| Compound | Symmetry | Case | Theory | Volume [Å³/atom] |
|---|---|---|---|---|
| cubic O₆Rb₂RuSc | Fm3̄m, #225 | - | MS0 | 13.3 |
| cubic InPd₃ | Pm3̄m, #221 | uniaxial strain ε = +1.6% along [111] | SevenNet-l3i5 (machine-learned potential) | 16.7 |